Relaxed structures from a DFT study of B substituting for Si at the coincidence interface of Si-terminated NiSi2(111) with Ta-terminated WC-type TaN(0001)

They can include metastable forms and reference structures, such as a clean host or a free molecule. Learned potentials proposed many of the starting structures, and made any amorphous part.

A periodic cell (BN36Ni35Si69Ta48), relaxed in r2SCAN with the first 45 atoms held:
189
Lattice="9.52 3.2978 0 -7.616 6.5957 0 0 0 26.9676" pbc="T T T"
Si 3.81 4.396 0.139
N -1.902 5.495 21.661
N 4.791 1.666 21.769
N 1.925 2.19 21.811
N -0.964 2.732 21.757
N 6.663 3.867 21.811
N 0.955 4.912 21.769
N -4.764 6.065 21.757
N -7.614 6.595 21.839
N 5.684 6.611 21.769
N 2.842 7.132 21.811
N 0.023 7.69 21.757
N 3.81 4.396 21.869
Ta -2.245 3.911 23.131
Ta -0.358 5.991 23.131
Ta -3.103 6.585 23.131
Ta 6.404 2.234 23.228
Ta 0.64 3.231 23.228
Ta 4.386 7.724 23.228
Ta -1.256 1.156 23.312
Ta -5.983 7.106 23.312
Ta 1.533 8.225 23.312
Ta 3.572 2.708 23.351
Ta 5.392 5.034 23.351
Ta 2.467 5.447 23.351
Si -1.953 3.098 25.421
Si 5.538 3.337 25.393
Si 2.029 3.43 25.393
Si 3.864 6.422 25.393
Si -7.614 6.595 25.382
Si -3.953 6.738 25.421
Si 0.2 6.65 25.421
Ni -1.902 5.495 25.767
Ni 0.037 2.178 26.053
Ni -5.744 5.476 26.053
Ni 0.002 8.833 26.053
Ni 3.757 2.24 26.371
Ni 5.704 5.428 26.371
Ni 1.97 5.52 26.371
Si -3.798 4.416 26.811
Si -0.019 4.393 26.811
Si -1.889 7.677 26.811
Si 1.878 1.098 26.934
Si 7.633 4.372 26.934
Si 1.92 7.719 26.934
Si -1.902 5.496 1.304
Si -0.002 2.193 1.444
Si -5.713 5.5 1.445
Si 0.008 8.792 1.444
Si 3.803 2.216 1.634
Si 1.925 5.491 1.634
Si 5.7 5.48 1.634
Ni -3.801 4.447 2.243
Ni -0.045 4.374 2.245
Ni -1.86 7.665 2.244
Ni 1.869 1.079 2.315
Ni 7.652 4.374 2.314
Ni 1.907 7.734 2.315
Ni 3.81 4.396 2.462
Si -1.927 3.297 3.065
Si 1.877 3.291 3.089
Si 5.735 3.274 3.088
Si -7.614 6.594 3.139
Si -3.793 6.617 3.064
Si 0.015 6.573 3.066
Si 3.821 6.624 3.088
Si -3.808 4.437 4.603
Si -0.032 4.374 4.605
Si 7.629 4.387 4.649
Si -1.866 7.675 4.604
Si 1.893 1.093 4.65
Si 3.81 4.396 4.72
Si 1.908 7.707 4.651
Ni -1.952 3.291 5.406
Ni 1.884 3.299 5.416
Ni 5.723 3.277 5.415
Ni -3.785 6.64 5.405
Ni 0.03 6.554 5.407
Ni 3.823 6.612 5.415
Ni 1.904 9.892 5.493
Si -0.023 2.229 6.194
Si 3.802 2.221 6.24
Si -5.67 5.502 6.193
Si -1.903 5.495 6.21
Si 1.93 5.491 6.24
Si 5.698 5.476 6.241
Si -0.014 8.755 6.195
Si -1.934 3.315 7.769
Si 1.894 3.332 7.769
Si 5.688 3.27 7.769
Si -3.775 6.612 7.768
Si 0 6.557 7.769
Si 3.845 6.586 7.77
Si 1.904 9.891 7.796
Ni -0.006 2.269 8.482
Ni -5.645 5.466 8.48
Ni -1.904 5.494 8.509
Ni -0.061 8.749 8.483
Ni 3.788 2.23 8.584
Ni 1.945 5.497 8.584
Ni 5.695 5.46 8.586
Si 1.877 1.074 9.244
Si 7.652 4.383 9.246
Si 1.898 7.73 9.243
Si -3.714 4.39 9.473
Si 3.808 4.395 9.473
Si -0.041 4.479 9.471
Si -1.957 7.614 9.474
Si 0.028 2.279 10.788
Si -5.655 5.427 10.788
Si -0.09 8.775 10.79
Si 3.736 2.19 10.94
Si 5.752 5.435 10.941
Si 1.933 5.559 10.939
Ni 1.707 0.978 11.486
Ni 7.816 4.282 11.488
Ni 1.898 7.924 11.485
Ni -3.81 4.244 11.855
Ni 3.805 4.396 11.895
Ni 0.127 4.469 11.851
Ni -2.037 7.765 11.856
Si -1.692 2.998 12.382
Si 1.913 3.088 12.444
Si 5.882 3.409 12.444
Si -4.176 6.554 12.385
Si 3.618 6.69 12.446
Si 0.149 6.928 12.381
Si -1.904 5.494 12.487
B 1.903 9.892 12.579
Ta 1.583 0.597 14.387
Ta 8.213 4.367 14.386
Ta 1.631 8.224 14.386
Ta 3.53 2.773 14.534
Ta 5.355 4.967 14.536
Ta 2.542 5.449 14.536
Ta 0.581 3.317 14.59
Ta -2.282 3.857 14.624
Ta -5.031 4.434 14.589
Ta -0.296 5.986 14.624
Ta -3.13 6.642 14.624
Ta -1.258 8.737 14.59
N -7.614 6.595 15.883
N 1.909 2.216 15.968
N -0.98 2.728 16.012
N 6.648 3.84 15.969
N 3.81 4.396 16.014
N -4.76 6.08 16.012
N 2.873 7.132 15.968
N 0.033 7.678 16.012
N 4.768 1.67 16.052
N 0.969 4.93 16.052
N -1.902 5.496 16.071
N 5.692 6.59 16.052
Ta 1.582 0.556 17.407
Ta 8.25 4.387 17.407
Ta 1.597 8.246 17.407
Ta 3.489 2.751 17.454
Ta 0.633 3.286 17.451
Ta -2.225 3.839 17.465
Ta -5.083 4.404 17.451
Ta 5.395 4.942 17.454
Ta 2.545 5.497 17.454
Ta -0.306 6.045 17.465
Ta -3.176 6.603 17.465
Ta -1.257 8.796 17.451
N 4.763 1.664 18.899
N 1.908 2.191 18.896
N -0.95 2.729 18.888
N 6.67 3.852 18.896
N 3.81 4.396 18.913
N 0.967 4.937 18.899
N -1.902 5.496 18.885
N -4.774 6.054 18.888
N -7.614 6.595 18.877
N 5.7 6.588 18.899
N 2.851 7.145 18.895
N 0.017 7.704 18.887
Ta 6.358 2.21 20.345
Ta 0.643 3.283 20.345
Ta -2.227 3.836 20.314
Ta -0.303 6.044 20.314
Ta -3.176 6.607 20.314
Ta 4.429 7.696 20.345
Ta 1.584 0.552 20.353
Ta 3.497 2.753 20.377
Ta 8.252 4.391 20.353
Ta 5.389 4.947 20.377
Ta 2.544 5.489 20.377
Ta 1.594 8.246 20.353

A periodic cell (BN36Ni35Si69Ta48), relaxed in r2SCAN with the first 45 atoms held:
189
Lattice="9.52 3.2978 0 -7.616 6.5957 0 0 0 26.9676" pbc="T T T"
Si 3.81 4.396 0.139
N -1.902 5.495 21.661
N 4.791 1.666 21.769
N 1.925 2.19 21.811
N -0.964 2.732 21.757
N 6.663 3.867 21.811
N 0.955 4.912 21.769
N -4.764 6.065 21.757
N -7.614 6.595 21.839
N 5.684 6.611 21.769
N 2.842 7.132 21.811
N 0.023 7.69 21.757
N 3.81 4.396 21.869
Ta -2.245 3.911 23.131
Ta -0.358 5.991 23.131
Ta -3.103 6.585 23.131
Ta 6.404 2.234 23.228
Ta 0.64 3.231 23.228
Ta 4.386 7.724 23.228
Ta -1.256 1.156 23.312
Ta -5.983 7.106 23.312
Ta 1.533 8.225 23.312
Ta 3.572 2.708 23.351
Ta 5.392 5.034 23.351
Ta 2.467 5.447 23.351
Si -1.953 3.098 25.421
Si 5.538 3.337 25.393
Si 2.029 3.43 25.393
Si 3.864 6.422 25.393
Si -7.614 6.595 25.382
Si -3.953 6.738 25.421
Si 0.2 6.65 25.421
Ni -1.902 5.495 25.767
Ni 0.037 2.178 26.053
Ni -5.744 5.476 26.053
Ni 0.002 8.833 26.053
Ni 3.757 2.24 26.371
Ni 5.704 5.428 26.371
Ni 1.97 5.52 26.371
Si -3.798 4.416 26.811
Si -0.019 4.393 26.811
Si -1.889 7.677 26.811
Si 1.878 1.098 26.934
Si 7.633 4.372 26.934
Si 1.92 7.719 26.934
Si -1.903 5.496 1.304
Si -0.002 2.193 1.444
Si -5.716 5.5 1.443
Si 0.005 8.794 1.444
Si 3.803 2.216 1.634
Si 1.923 5.492 1.634
Si 5.699 5.482 1.633
Ni -0.047 4.373 2.246
Ni -3.804 4.45 2.242
Ni -1.86 7.665 2.248
Ni 1.869 1.077 2.311
Ni 7.65 4.378 2.314
Ni 1.903 7.735 2.311
Ni 3.81 4.397 2.458
Si -0.001 0 3.135
Si -1.932 3.3 3.067
Si 1.877 3.29 3.084
Si 5.733 3.276 3.087
Si -3.794 6.618 3.068
Si 0.014 6.571 3.068
Si 3.817 6.625 3.083
Si 1.892 1.091 4.646
Si -3.812 4.442 4.602
Si -0.034 4.372 4.605
Si 7.624 4.392 4.65
Si -1.866 7.675 4.607
Si 1.902 7.708 4.646
Si 3.808 4.397 4.715
Ni -1.962 3.298 5.409
Ni 1.886 3.295 5.404
Ni 5.72 3.279 5.413
Ni 0.032 6.548 5.411
Ni -3.787 6.646 5.412
Ni 3.815 6.617 5.404
Ni 9.517 3.298 5.484
Si -0.026 2.235 6.178
Si -5.674 5.501 6.187
Si -1.905 5.501 6.219
Si 1.933 5.483 6.24
Si 5.685 5.48 6.239
Si -0.018 8.754 6.187
Si 3.802 2.226 6.252
Si -1.952 3.33 7.771
Si 1.903 3.319 7.758
Si 5.679 3.271 7.772
Si 9.516 3.3 7.786
Si -3.776 6.62 7.775
Si 0 6.551 7.778
Si 3.828 6.581 7.762
Ni -0.016 2.277 8.458
Ni -5.658 5.469 8.473
Ni -1.911 5.512 8.519
Ni -0.058 8.749 8.469
Ni 3.791 2.231 8.607
Ni 1.957 5.46 8.578
Ni 5.662 5.464 8.578
Si 1.892 1.094 9.177
Si 7.634 4.398 9.18
Si 1.899 7.703 9.195
Si -3.728 4.403 9.469
Si -0.046 4.49 9.473
Si -2.019 7.659 9.513
Si 3.814 4.311 9.559
Si 0.043 2.284 10.762
Si -5.665 5.488 10.788
Si -0.07 8.806 10.757
B 3.768 2.197 10.877
Si 1.956 5.494 10.938
Si 5.711 5.492 10.935
Ni 1.872 1.125 11.366
Ni 7.718 4.369 11.398
Ni 1.911 7.781 11.418
Ni -3.821 4.328 11.848
Ni -2.074 7.862 11.816
Ni 3.855 4.365 11.928
Ni 0.128 4.455 11.855
Si 0.043 0.021 12.332
Si -4.112 6.695 12.332
Si -1.673 3.027 12.382
Si 1.99 3.134 12.382
Si 3.676 6.649 12.425
Si 0.097 7.009 12.407
Si 5.904 3.446 12.45
Si -1.895 5.537 12.467
Ta 1.619 0.599 14.432
Ta 8.195 4.392 14.419
Ta 1.62 8.208 14.428
Ta 3.537 2.772 14.522
Ta 5.352 4.972 14.547
Ta 2.544 5.451 14.527
Ta 0.594 3.308 14.56
Ta -2.289 3.866 14.619
Ta -5.041 4.436 14.579
Ta -0.295 5.974 14.622
Ta -3.132 6.642 14.615
Ta -1.249 8.738 14.579
N 0.003 0.001 15.905
N 4.773 1.666 16.047
N 1.914 2.22 15.968
N -0.978 2.728 16.003
N 6.647 3.842 15.972
N 3.809 4.394 16.01
N 0.969 4.921 16.044
N -4.758 6.082 16.015
N 2.874 7.128 15.972
N 0.035 7.677 16.01
N -1.899 5.497 16.069
N 5.69 6.595 16.051
Ta 1.582 0.556 17.415
Ta 0.635 3.286 17.446
Ta 8.251 4.388 17.413
Ta 1.598 8.246 17.415
Ta 3.492 2.751 17.451
Ta -2.224 3.84 17.462
Ta -5.082 4.404 17.452
Ta 5.394 4.942 17.456
Ta 2.545 5.494 17.452
Ta -0.305 6.043 17.463
Ta -3.173 6.603 17.463
Ta -1.257 8.796 17.45
N 4.764 1.663 18.898
N 1.909 2.193 18.895
N -0.949 2.731 18.886
N 6.67 3.852 18.896
N 3.809 4.396 18.912
N 0.967 4.936 18.897
N -1.901 5.495 18.884
N -4.772 6.054 18.889
N -7.614 6.595 18.881
N 5.7 6.589 18.898
N 2.852 7.144 18.896
N 0.017 7.703 18.888
Ta 6.358 2.21 20.346
Ta 0.643 3.283 20.344
Ta -2.227 3.837 20.313
Ta -0.302 6.043 20.313
Ta -3.175 6.607 20.314
Ta 4.43 7.696 20.346
Ta 1.585 0.552 20.355
Ta 3.497 2.753 20.377
Ta 8.252 4.391 20.354
Ta 5.389 4.947 20.377
Ta 2.544 5.488 20.377
Ta 1.594 8.245 20.355

A slab (BN36Ni35Si69Ta48), relaxed in r2SCAN with the first 45 atoms held:
189
Lattice="9.52 3.2978 0 -7.616 6.5957 0 0 0 37.73" pbc="T T F"
N -1.901 5.497 13.609
N 4.792 1.668 13.718
N -0.963 2.733 13.705
N 0.956 4.913 13.718
N -4.764 6.067 13.705
N 5.685 6.612 13.718
N 0.023 7.691 13.705
N 0.003 0 13.788
N 1.926 2.192 13.76
N 6.664 3.868 13.76
N 3.811 4.398 13.818
N 2.843 7.133 13.76
Ta -2.244 3.912 15.079
Ta -0.357 5.992 15.079
Ta -3.102 6.586 15.079
Ta 6.405 2.235 15.177
Ta 0.641 3.232 15.177
Ta 4.386 7.726 15.177
Ta -1.255 1.158 15.26
Ta 3.573 2.709 15.299
Ta 5.392 5.036 15.299
Ta 2.468 5.448 15.299
Ta -5.982 7.107 15.26
Ta 1.534 8.226 15.26
Si 0.003 0 17.331
Si 5.538 3.339 17.341
Si 2.03 3.431 17.341
Si 3.864 6.423 17.341
Si -1.952 3.1 17.37
Si -3.952 6.74 17.37
Si 0.2 6.652 17.37
Ni -1.901 5.497 17.716
Ni 0.037 2.179 18.001
Ni -5.744 5.477 18.001
Ni 0.003 8.835 18.001
Ni 3.757 2.242 18.319
Ni 5.705 5.429 18.319
Ni 1.97 5.522 18.319
Si -3.797 4.417 18.76
Si -0.018 4.395 18.76
Si -1.888 7.679 18.76
Si 1.878 1.1 18.882
Si 7.633 4.373 18.882
Si 1.921 7.72 18.882
Si 3.811 4.398 19.055
B -0.946 2.744 5.085
Ta 1.558 0.579 6.511
Ta 3.521 2.765 6.516
Ta 0.664 3.309 6.465
Ta -2.24 3.865 6.457
Ta -5.097 4.422 6.511
Ta 8.248 4.37 6.468
Ta 5.434 4.96 6.513
Ta 2.574 5.504 6.516
Ta -0.32 6.009 6.501
Ta -3.199 6.616 6.505
Ta 1.581 8.216 6.514
Ta -1.268 8.765 6.511
N 4.763 1.654 7.982
N 1.924 2.192 7.989
N -0.948 2.747 7.97
N 6.652 3.841 7.989
N 3.824 4.403 7.982
N 0.966 4.963 7.984
N -1.902 5.515 7.974
N -4.771 6.057 7.972
N 5.695 6.593 7.984
N 2.858 7.145 7.987
N 0.002 7.684 7.973
N 1.917 9.881 7.989
Ta 1.587 0.553 9.404
Ta -1.267 1.099 9.392
Ta 6.351 2.201 9.4
Ta 3.495 2.752 9.41
Ta 0.64 3.297 9.386
Ta -2.22 3.847 9.373
Ta -5.078 4.399 9.4
Ta 5.397 4.948 9.408
Ta 2.544 5.496 9.41
Ta -0.313 6.045 9.385
Ta -3.174 6.6 9.387
Ta 1.59 8.245 9.406
N 4.764 1.66 10.848
N -0.948 2.743 10.835
N 0.963 4.94 10.845
N -1.903 5.496 10.82
N -4.766 6.051 10.847
N 5.707 6.595 10.845
N 0.008 7.698 10.847
N 0.001 0.002 10.862
N 1.911 2.2 10.859
N 6.668 3.854 10.859
N 3.813 4.399 10.873
N 2.855 7.143 10.862
Ta 1.587 0.555 12.315
Ta 6.357 2.21 12.296
Ta 3.499 2.755 12.328
Ta 0.642 3.287 12.292
Ta -2.225 3.841 12.252
Ta 8.251 4.395 12.311
Ta 5.391 4.95 12.328
Ta 2.544 5.489 12.328
Ta -0.305 6.043 12.256
Ta -3.174 6.607 12.257
Ta 4.433 7.697 12.296
Ta 1.593 8.245 12.315
Si -1.899 5.497 20.217
Si 0.002 2.196 20.358
Si -5.708 5.5 20.359
Si 0.006 8.795 20.359
Si 3.804 2.221 20.546
Si 1.931 5.492 20.547
Si 5.701 5.479 20.546
Ni -3.794 4.44 21.15
Ni -1.867 7.667 21.148
Ni 1.875 1.081 21.218
Ni -0.036 4.38 21.151
Ni 7.651 4.38 21.22
Ni 1.907 7.733 21.214
Ni 3.813 4.396 21.387
Si -1.915 3.3 21.97
Si 1.876 3.287 21.998
Si 5.742 3.272 21.998
Si -7.613 6.596 22.03
Si -3.794 6.609 21.969
Si 0.011 6.58 21.964
Si 3.821 6.631 21.993
Si 1.894 1.089 23.55
Si -3.794 4.425 23.507
Si -0.015 4.388 23.508
Si -1.879 7.676 23.506
Si 1.906 7.714 23.544
Si 3.817 4.399 23.644
Si 7.638 4.394 23.551
Ni -1.915 3.299 24.313
Ni 1.882 3.291 24.326
Ni 5.742 3.272 24.327
Ni -3.798 6.615 24.308
Ni 0.019 6.58 24.298
Ni 3.821 6.634 24.316
Ni -7.614 6.595 24.36
Si -0.011 2.2 25.116
Si 3.81 2.204 25.115
Si -5.7 5.516 25.122
Si -1.899 5.504 25.09
Si 1.918 5.501 25.1
Si 5.711 5.492 25.095
Si 0.014 8.773 25.123
Si 0.007 6.588 26.644
Si -0.003 0.007 26.68
Si -1.904 3.303 26.662
Si 1.9 3.301 26.673
Si 5.725 3.288 26.672
Si -3.805 6.605 26.658
Si 3.822 6.616 26.657
Ni -0.001 2.202 27.424
Ni 3.809 2.204 27.439
Ni -5.707 5.513 27.437
Ni -1.899 5.511 27.4
Ni 1.921 5.507 27.415
Ni 5.707 5.492 27.404
Ni 0.006 8.777 27.439
Si 1.889 1.117 28.245
Si -3.788 4.393 28.21
Si -0.01 4.4 28.208
Si 3.824 4.411 28.237
Si 7.614 4.411 28.215
Si -1.903 7.68 28.243
Si 1.914 7.699 28.231
Si 3.814 2.199 29.813
Si -5.713 5.505 29.801
Si -1.9 5.473 29.839
Si 1.922 5.508 29.79
Si 5.743 5.506 29.841
Si 0.009 8.777 29.802
Si -0.021 2.219 29.853
Ni 7.622 4.346 30.443
Ni -3.84 4.417 30.439
Ni 0.048 4.432 30.436
Ni 1.931 1.087 30.511
Ni 3.788 4.388 30.503
Ni -1.897 7.724 30.509
Ni 1.915 7.696 30.515
Si -0.009 0.024 31.206
Si 1.879 3.302 31.206
Si 5.726 3.324 31.21
Si -3.788 6.571 31.215
Si -0.007 6.578 31.207
Si 3.843 6.597 31.202

A slab (BN36Ni35Si69Ta48), relaxed in r2SCAN with the first 45 atoms held:
189
Lattice="9.52 3.2978 0 -7.616 6.5957 0 0 0 37.73" pbc="T T F"
N -1.901 5.497 13.609
N 4.792 1.668 13.718
N -0.963 2.733 13.705
N 0.956 4.913 13.718
N -4.764 6.067 13.705
N 5.685 6.612 13.718
N 0.023 7.691 13.705
N 0.003 0 13.788
N 1.926 2.192 13.76
N 6.664 3.868 13.76
N 3.811 4.398 13.818
N 2.843 7.133 13.76
Ta -2.244 3.912 15.079
Ta -0.357 5.992 15.079
Ta -3.102 6.586 15.079
Ta 6.405 2.235 15.177
Ta 0.641 3.232 15.177
Ta 4.386 7.726 15.177
Ta -1.255 1.158 15.26
Ta 3.573 2.709 15.299
Ta 5.392 5.036 15.299
Ta 2.468 5.448 15.299
Ta -5.982 7.107 15.26
Ta 1.534 8.226 15.26
Si 0.003 0 17.331
Si 5.538 3.339 17.341
Si 2.03 3.431 17.341
Si 3.864 6.423 17.341
Si -1.952 3.1 17.37
Si -3.952 6.74 17.37
Si 0.2 6.652 17.37
Ni -1.901 5.497 17.716
Ni 0.037 2.179 18.001
Ni -5.744 5.477 18.001
Ni 0.003 8.835 18.001
Ni 3.757 2.242 18.319
Ni 5.705 5.429 18.319
Ni 1.97 5.522 18.319
Si -3.797 4.417 18.76
Si -0.018 4.395 18.76
Si -1.888 7.679 18.76
Si 1.878 1.1 18.882
Si 7.633 4.373 18.882
Si 1.921 7.72 18.882
Si 3.811 4.398 19.055
Ta 1.588 0.551 6.509
Ta -1.267 1.099 6.509
Ta 6.35 2.201 6.506
Ta 3.493 2.751 6.511
Ta 0.638 3.298 6.506
Ta -2.219 3.847 6.5
Ta -5.076 4.398 6.506
Ta 5.396 4.947 6.511
Ta 2.543 5.497 6.511
Ta -0.313 6.048 6.5
Ta -3.172 6.598 6.5
Ta 1.59 8.246 6.509
N 0.003 0.001 7.983
N 4.762 1.654 7.977
N 1.908 2.199 7.982
N -0.948 2.747 7.976
N 6.666 3.85 7.982
N 3.811 4.398 7.986
N 0.958 4.946 7.977
N -1.901 5.498 7.968
N -4.76 6.047 7.976
N 5.712 6.595 7.977
N 2.858 7.145 7.982
N 0.004 7.698 7.976
Ta 1.588 0.551 9.402
Ta -1.267 1.099 9.402
Ta 6.35 2.202 9.396
Ta 3.494 2.751 9.406
Ta 0.639 3.297 9.396
Ta -2.22 3.846 9.383
Ta -5.077 4.397 9.396
Ta 5.395 4.947 9.406
Ta 2.543 5.496 9.406
Ta -0.312 6.047 9.383
Ta -3.172 6.599 9.383
Ta 1.59 8.246 9.402
N 4.764 1.659 10.845
N -0.948 2.742 10.842
N 0.962 4.942 10.845
N -1.901 5.497 10.819
N -4.764 6.049 10.843
N 5.706 6.593 10.845
N 0.008 7.7 10.842
N 0.003 0.001 10.862
N 1.912 2.198 10.858
N 6.666 3.853 10.858
N 3.811 4.398 10.869
N 2.855 7.143 10.858
Ta 1.588 0.554 12.315
Ta 6.357 2.21 12.296
Ta 3.499 2.755 12.328
Ta 0.643 3.287 12.296
Ta -2.226 3.841 12.256
Ta 8.251 4.394 12.315
Ta 5.39 4.949 12.328
Ta 2.543 5.489 12.328
Ta -0.304 6.044 12.256
Ta -3.173 6.607 12.256
Ta 4.433 7.697 12.296
Ta 1.593 8.245 12.315
Si -1.9 5.497 20.216
Si 0.002 2.197 20.358
Si -5.708 5.5 20.358
Si 0.007 8.795 20.358
Si 3.804 2.221 20.546
Si 1.931 5.493 20.546
Si 5.701 5.478 20.546
Ni -1.868 7.667 21.148
Ni 1.874 1.08 21.218
Ni -3.796 4.439 21.151
Ni -0.037 4.383 21.152
Ni 7.653 4.379 21.221
Ni 1.907 7.733 21.216
Ni 3.812 4.396 21.387
Si -1.916 3.3 21.971
Si 1.874 3.287 21.997
Si 5.741 3.273 21.997
Si -7.612 6.595 22.033
Si -3.795 6.608 21.967
Si 0.009 6.582 21.967
Si 3.82 6.629 21.996
Si 1.896 1.088 23.547
Si -3.798 4.422 23.508
Si -0.019 4.391 23.509
Si -1.881 7.678 23.504
Si 1.905 7.714 23.546
Si 3.814 4.397 23.643
Si 7.64 4.393 23.551
Ni -1.917 3.298 24.316
Ni 1.877 3.29 24.327
Ni 5.742 3.274 24.326
Ni -3.798 6.612 24.308
Ni 0.014 6.584 24.307
Ni 3.817 6.627 24.325
Ni -7.61 6.595 24.369
Si -0.014 2.199 25.121
Si 3.807 2.203 25.102
Si -5.699 5.511 25.124
Si -1.902 5.502 25.095
Si 1.91 5.499 25.103
Si 5.709 5.49 25.099
Si 0.013 8.778 25.124
Si -3.804 6.602 26.649
Si 0.004 6.597 26.647
Si -1.905 3.299 26.655
Si 1.897 3.295 26.663
Si 5.723 3.285 26.662
Si -7.608 6.594 26.683
Si 3.81 6.605 26.661
Ni -0.002 2.198 27.446
Ni 3.807 2.201 27.428
Ni -1.901 5.504 27.421
Ni 1.906 5.5 27.429
Ni 5.708 5.489 27.424
Ni -5.7 5.5 27.45
Ni 0.009 8.784 27.451
Si 1.905 1.102 28.228
Si -3.8 4.395 28.202
Si 0.001 4.401 28.202
Si 3.806 4.397 28.221
Si 7.614 4.391 28.207
Si -1.903 7.695 28.223
Si 1.914 7.694 28.236
Si -0.013 2.2 29.831
Si 3.812 2.194 29.811
Si -5.683 5.477 29.823
Si -1.896 5.48 29.818
Si 1.884 5.486 29.812
Si 5.726 5.5 29.82
Si 0.012 8.81 29.823
Ni 1.913 1.081 30.505
Ni -3.727 4.352 30.467
Ni -0.064 4.354 30.467
Ni 3.793 4.396 30.498
Ni 7.614 4.471 30.472
Ni -1.891 7.704 30.5
Ni 1.913 7.69 30.522
B -1.9 3.294 30.663
Si -0.02 0.019 31.229
Si 1.873 3.294 31.22
Si 5.726 3.324 31.22
Si -3.784 6.563 31.225
Si -0.005 6.562 31.229
Si 3.847 6.599 31.224
